C10H6Te2 (P-1), -1.2% biaxial strain in the (001) plane
functional: M06-HF
calculated energy band gap: 7.90 eV

YZnPSe (R-3m)
functional: HSE06+D3
calculated lowest direct bandgap: 1.667 eV

MoNi7 (P-6m2)
functional: EAM (force field)
volume per atom: 11.5 Å³ per atom

C22H18B2 (P21/c, no. 14)
functional: HSE06+D3
minimum distance from H to its nearest neighbors: 1.082 Å
longest H–X distance (X = first-shell neighbor): 1.095 Å